First-principles data

According to r²SCAN+rVV10, Pb2AlTaO6 (Fm-3m) has a lowest optical phonon at the zone centre (negative if imaginary) of 32.33 cm⁻¹.